Simulation summary

Crystal	Space group	System	Theory	Formation energy with Fermi level at valence band top (charge +2) [eV]	Formation energy with Fermi level at valence band top (charge +1) [eV]	Formation energy with Fermi level at valence band top (charge -1) [eV]	Formation energy with Fermi level at valence band top (charge -2) [eV]
monoclinic SnPO$_{3}$F	P2$_{1}$/c, No. 14	carbon-for-oxygen substitution, 4e site at (0.31, 0.19, 0.54), most favorable growth conditions for the defect	r2SCAN+rVV10 with HSE06 band edges	2.29	2.68	5.82	8.46